Calculated properties

crystal, space group, system, method, remark, result
rhombohedral AgCuScNaCl6, No. 146, -, AM05, -, V/N 23 Å3/atom
TaNbSi3C5, P3m1, -, mBEEF, -, calculated energy gap 0.0 eV
trigonal ordered Sn3.5Ge1.5Pb, No. 156, -, rVV10, -, density of states within about 0.4 eV of the Fermi energy 0.168 states/eV per atom
HgPbSn2Te4, P2/m, -, HSE, doubtful: it includes the strain energy of another functional's geometry, heat of formation -0.2 eV/atom
tetragonal CuNbHf, No. 129, -, HSE, -, density of states within about 0.2 eV of the Fermi energy 0.666 states/eV per atom
InGa3P3Sb, P3m1, -, DFT-LDA, -, Voigt–Reuss–Hill shear modulus 38.54 GPa; E_VRH 97.99 GPa; second-order elastic constant C11 124.2 GPa; second-order elastic constant C12 51.56 GPa; second-order elastic constant C13 33.79 GPa; second-order elastic constant C33 156.6 GPa
MgTaNi2, P4/mmm, on the lattice of MgTaRh2, TPSS, -, density of states within about 0.2 eV of the Fermi energy 0.732 states/eV per atom; mean Fermi speed 3.477 10⁵ m/s
tetragonal Ru2CaP2, No. 139, constrained to the YbRu2P2 lattice, r²SCAN, -, lowest Γ-point phonon frequency excluding acoustic modes (imaginary reported as negative) 168.9 1/cm
orthorhombic AlPt5, No. 65, -, PET-OMAD-S (machine-learned potential), -, heat of formation -0.5 eV/atom
zinc-blende CdSe, F-43m, "-2.4% uniaxial strain along [111], other dimensions held", Stillinger-Weber (force field), -, E(ε) − E(0) 5.155 meV per atom; uniaxial stress (tension positive) -2.514 GPa
tetragonal W5Ta2Ti, No. 139, -, r²SCAN, -, phonon-limited basal-plane resistivity at 300 K 9.698 μΩ·cm; c-axis electron-phonon resistivity at 300 K 9.316 μΩ·cm; λ 0.474; electronic MFP λe (T = 300 K) 8.115 nm
RbNaH2, Amm2, -, r²SCAN, doubtful: the cell and its end members may not have kept one structure, "energy of mixing ΔE_mix (reference states: NaH and RbH, both in space group P63/mmc) 54.62 meV per atom"
tetragonal Al2GaIn2P5, No. 119, -, OFR2, -, heat of formation -0.5 eV/atom
orthorhombic SnGe5, No. 44, -, GGA-PBEsol, -, lowest Γ-point phonon frequency excluding acoustic modes (imaginary reported as negative) 58.97 1/cm
rhombohedral Hg2Cd3S3Se2, No. 160, -, HSE, -, calculated energy gap 0.8 eV
CaNi4SiP2, P4/mmm, -, HSE, without LO-TO splitting, maximum zone-center phonon frequency (no LO-TO splitting) 387 1/cm
tetragonal NiLaCa2Ba, No. 123, -, OFR2, -, V/N 36 Å3/atom
trigonal SnAl2Ru3, No. 164, -, GGA-PBEsol, -, density of states within about 0.2 eV of the Fermi energy 0.644 states/eV per atom; Voigt–Reuss–Hill shear modulus 106.3 GPa; E_VRH 273.8 GPa; second-order elastic constant C11 361.9 GPa; second-order elastic constant C12 147.8 GPa; second-order elastic constant C13 137.3 GPa
orthorhombic Ir3Nb2, No. 71, -, MACE-MPA-0 (machine-learned potential), -, lowest Γ-point phonon frequency excluding acoustic modes (imaginary reported as negative) 68.17 1/cm
hcp Au, -, uniaxial [11-20] strain of -1%, DFT-LDA, -, lowest Γ-point phonon frequency excluding acoustic modes (imaginary reported as negative) 32.31 1/cm
tetragonal Ga6InP7, No. 119, -, GGA-PBEsol, -, bulk elastic modulus 82 GPa
tetragonal Ga3AgCa, No. 119, -, WC, -, V/N 20 Å3/atom
HfPtSi, F-43m, -1% uniaxial strain along [001], r²SCAN, -, calculated energy gap 1.4 eV
trigonal MoNbHfN3, No. 149, -, r²SCAN, -, V/N 11 Å3/atom
rhombohedral AlBN2, No. 160, at 15 GPa, PET-MAD-S 1.6 (machine-learned potential), -, "κl,avg (300 K) 99.95 W/(m·K); κ_lat ⊥ c at 300 K 115.1 W/(m·K); c-axis κ_lat at 300 K 69.67 W/(m·K); directionally averaged lattice thermal conductivity at 300 K without isotope scattering 102.8 W/(m·K)"
CdZnTe2, Cm, -, HSE, -, calculated energy gap 1.7 eV
trigonal Al2InAs2Sb, No. 156, -, MS2, -, V/N 27 Å3/atom
tetragonal CuZr2As4, No. 115, -0.75% equibiaxial strain in (001), GGA-PBEsol, -, V/N 18 Å3/atom
cubic AlZnCa, No. 216, -, GGA-PBEsol, -, lowest Γ-point phonon frequency excluding acoustic modes (imaginary reported as negative) 169.7 1/cm
monoclinic Mg4ClF7, No. 6, -, GGA-PBEsol, -, calculated energy gap 4.3 eV
cubic RbCs2SbF6, No. 225, -, PET-MAD-S 1.6 (machine-learned potential), -, V/N 23 Å3/atom
orthorhombic InNb8, No. 69, -, SevenNet-l3i5 (machine-learned potential), -, bulk elastic modulus 162 GPa